{"compound": "Ru₂CuNi", "space_group": "Pmm2, orthorhombic", "system": "in the Ru₂PtNi lattice", "method": "r2SCAN", "resistivity ρ at 300 K [μΩ cm]": 17.8}
{"compound": "MgLaCu₂Ge₂", "space_group": "P3̄m1, trigonal", "system": "in the MgLaPd₂Ge₂ lattice", "method": "PBEsol", "resistivity ρ at 300 K [μΩ cm]": 26.6}
{"compound": "Ti₆Al₂As", "space_group": "P6̄2m, hexagonal", "system": "in the Ti₆Ga₂As lattice", "method": "r2SCAN", "resistivity ρ at 300 K [μΩ cm]": 54.1}
{"compound": "Ta₂BP", "space_group": "P6₃/mmc, hexagonal", "method": "PBEsol", "resistivity ρ at 300 K [μΩ cm]": 18.1}
{"compound": "Zr₂NS", "space_group": "P6₃/mmc, hexagonal", "method": "r2SCAN", "resistivity ρ at 300 K [μΩ cm]": 27.9}
{"compound": "Nb₂W₅", "space_group": "R3̄m, rhombohedral", "method": "PBEsol", "resistivity ρ at 300 K [μΩ cm]": 4.3}
{"compound": "HfTaTi₂N₂", "space_group": "Pm, monoclinic", "method": "r2SCAN", "resistivity ρ at 300 K [μΩ cm]": 46.4}
{"compound": "Sc3Zr", "space_group": "Cmmm", "method": "r2SCAN", "remark": "doubtful", "resistivity ρ at 300 K [μΩ cm]": 98.2}
{"compound": "PtAl3", "space_group": "P-3m1", "method": "r2SCAN", "resistivity ρ at 300 K [μΩ cm]": 10.1}
{"compound": "Nb₂TaMo", "space_group": "Cmm2, orthorhombic", "method": "PBEsol", "resistivity ρ at 300 K [μΩ cm]": 11.7}
{"compound": "MgZr₂N", "space_group": "R3m, rhombohedral", "method": "PBEsol", "resistivity ρ at 300 K [μΩ cm]": 32.9}
{"compound": "LaAuZn₂Sn", "space_group": "I4mm, tetragonal", "system": "in the SrAuZn₂Sn lattice", "method": "r2SCAN", "resistivity ρ at 300 K [μΩ cm]": 29.7}
{"compound": "HfAgGa₂", "space_group": "P4/mmm, tetragonal", "method": "r2SCAN", "resistivity ρ at 300 K [μΩ cm]": 14.1}
{"compound": "CuRh₃", "space_group": "P4/mmm, tetragonal", "system": "in the IrRh₃ lattice", "method": "r2SCAN", "resistivity ρ at 300 K [μΩ cm]": 7.7}
{"compound": "V₃Cu₄", "space_group": "P6/mmm, hexagonal", "method": "PBEsol", "resistivity ρ at 300 K [μΩ cm]": 39.4}
{"compound": "SrAg4In", "space_group": "F-43m", "system": "on the lattice of SrPt4In", "method": "r2SCAN", "resistivity ρ at 300 K [μΩ cm]": 17.6}